DFT results

When a sheet of ZrSSe (two layers, turned 180°, S over S) is calculated with r2SCAN+rVV10, the binding energy per unit area between the two layers is 0.254 J m-2. We ran DFT (LDA) on a sheet of SnSe2 (two layers, parallel, Se over Sn) and found that its binding energy per unit area between the two layers is 0.161 J m-2. We ran PBE+D3(BJ) on a two-dimensional structure of PtSSe (two monolayers stacked with a 180° twist, selenium above selenium) and found that its binding energy per unit area between the two layers is 0.505 J m-2. We ran PET-MAD-S 1.6+D3(BJ) (machine-learned potential) on a two-dimensional structure of PtS2 (platinum(IV) sulfide) (2L, θ = 180°, S aligned over a deeper S atom) and found that its binding energy per unit area between the two layers is 0.471 J m-2. We ran PET-OMat-S+D3(BJ) (machine-learned potential) on a two-dimensional structure of In2SSe (parallel-stacked bilayer, Se on top of S) and found that its binding energy per unit area between the two layers is 0.183 J m-2. We ran PBE+D3(BJ) on a two-dimensional structure of GaInS2 (parallel bilayer, S-on-S stacking) and found that its binding energy per unit area between the two layers is 0.187 J m-2. We ran PBE+D3(BJ) on a two-dimensional structure of BiSbSeTe2 (parallel-stacked bilayer, Te on top of Se) and found that its binding energy per unit area between the two layers is 0.433 J m-2. When a two-dimensional structure of GaInO2 (parallel bilayer, O-on-O stacking) is calculated with optB88-vdW, the binding energy per unit area between the two layers is 0.300 J m-2.